DFT results

Si(111) whose top-layer Si atoms each carry one H, etch step (*Si)GeH(OH)2 → *SiH + Ge(OH)2(g) (Ge(OH)2 leaving), cell area 1.15 nm²
functional: r²SCAN+rVV10
remark: this method missed its lab check on desorption
reaction energy (to the separated products): 0.75 eV
desorption energy of the gaseous product: 0.19 eV

the gas-phase dissociation AlF(NH2)⁻ → AlF + NH2⁻
functional: ωB97M-V//ωB97X-D3(BJ)
remark: not checked against measurements
dissociation energy at 0 K: 3.02 eV

Σ5 (210)[001] symmetric tilt grain boundary of Cu3Au-type Al3Sc with substitutional Co on Sc sites, number of solute atoms per unit GB area = 0.89 nm⁻²
functional: DFT-r2SCAN
shortest Co-Al distance: 2.41 Å
shortest Co-Sc distance: 2.63 Å
expansion normal to the boundary, relative to the clean one: -0.03 Å

gas-phase dissociative ionization e⁻ + CH2Ph → C7H6⁺ (SMILES [CH]c1ccccc1) + H + 2 e⁻, parent molecule: benzyl radical
functional: PBE0-D3(BJ)//ωB97X-D3(BJ)
remark: not checked against measurements
thermochemical threshold energy at 0 K: 12.05 eV